Simulation summary

| crystal | symmetry | case | theory | remark | E_f [eV] |
|---|---|---|---|---|---|
| Cu3Ni5 | R-3m | neutral Ni vacancy (site 2 of 3), supercell of 32 atoms, under nickel-rich conditions | DFT (PBEsol) | - | 1.39 |
| Ga3NiSn2Y3 | P31m | neutral Sn vacancy, vs. pure elements, 27 atoms/cell | r2SCAN meta-GGA | - | 1.48 |
| Ba2Bi | I4/mmm | neutral Bi vacancy, 30-atom cell, Bi-rich | r2SCAN+SOC | doubtful: it includes the strain energy of another functional's geometry | 3.72 |
| Ge7S2Se3Te2 | Cm | neutral interstitial F, vs. pure elements, 42 atoms/cell | DFT (PBEsol) | - | -1.32 |
| Ag2F6GaPd | P-1 | neutral Pd on the Ag site, vs. pure elements, 30 atoms/cell | rev-vdW-DF2 | doubtful: it includes the strain energy of another functional's geometry | 1.36 |
| AgGe3Sr | I4mm | neutral Ag vacancy, vs. pure elements, 25 atoms/cell | PET-OMAD-S (machine-learned potential) | - | 0.79 |
| Sc3ZrO | Pm-3m | neutral Zr vacancy, 40-atom cell, from the pure elements | HSE06 hybrid DFT | doubtful: it includes the strain energy of another functional's geometry | 0.39 |
| InPd2SiSr | P4/nmm | neutral Pd on the In site, vs. pure elements, 30 atoms/cell | DFT (PBEsol) | - | 0.16 |
| Al9NiPt5 | P3m1 | neutral Al vacancy (site 8 of 9), vs. pure elements, 45 atoms/cell | DFT (PBEsol) | - | 2.87 |
| Mg2STe6Zn5 | R3m | neutral Zn on the Mg site (next to 1 S and 3 Te), vs. pure elements, 42 atoms/cell | SevenNet-0+D3(BJ) (machine-learned potential) | - | 0.93 |
| Y2Au2Si3 | P21/m | neutral Si vacancy (3-fold site), 28-atom cell, from the pure elements | r2SCAN meta-GGA | - | 1.14 |
| Mg3Y | Pm-3m | neutral Y vacancy, supercell of 32 atoms, under yttrium-rich conditions | r2SCAN meta-GGA | - | 1.98 |
| Cu2HgS2Se2Sn | C2 | neutral Hg vacancy, vs. pure elements, 32 atoms/cell | DFT-LDA | doubtful: it includes the strain energy of another functional's geometry | 1.67 |
| NScZnZr2 | P4/mmm | neutral interstitial O, vs. pure elements, 30 atoms/cell | r2SCAN meta-GGA | - | -4.38 |
| Pd14ScZn | P4/mmm | neutral interstitial B, vs. pure elements, 32 atoms/cell | MS-PBEl | doubtful: it includes the strain energy of another functional's geometry | -1.03 |
| Ti2Pt | I4/mmm | neutral N interstitial, 27-atom cell, from the pure elements | HSE06 hybrid DFT | doubtful: it includes the strain energy of another functional's geometry | -1.82 |
| As3Ga2In2P | Fmm2 | neutral Ga vacancy, vs. pure elements, 32 atoms/cell | r2SCAN+rVV10 | doubtful: it includes the strain energy of another functional's geometry | 3.81 |
| Bi2BrS4Sc | C2/m | neutral S on the Br site, vs. pure elements, 48 atoms/cell | DFT (PBEsol) | doubtful: it relaxed to a cell whose proportions differ from the given one's by over 8% | 2.15 |
| Au3InSc4 | R-3m | neutral Sc on the Au site (8-fold site), vs. pure elements, 32 atoms/cell | HSE06 hybrid DFT | doubtful: it includes the strain energy of another functional's geometry | 2.45 |
| Pb2Se2SnTe | P-3m1 | neutral Se vacancy, vs. pure elements, 24 atoms/cell | SOGGA | doubtful: it includes the strain energy of another functional's geometry | 2.31 |
| MoNi3 | Pm-3n | neutral Ni vacancy, supercell of 32 atoms, under nickel-rich conditions | r2SCAN meta-GGA | - | 1.40 |
| O6ScTaZr | P42nm | neutral Zr on the Ta site, vs. pure elements, 36 atoms/cell | SevenNet-0 (machine-learned potential) | - | 0.84 |
| V2Fe3Pt3 | Pmmm | neutral Fe vacancy (site 3 of 3), 32-atom cell, from the pure elements | BEEF-vdW | doubtful: it includes the strain energy of another functional's geometry | 1.65 |
| Hf2V3Rh | R-3m | neutral Rh-on-V antisite, 24-atom cell, from the pure elements | HSE06 hybrid DFT | doubtful: it includes the strain energy of another functional's geometry | -1.19 |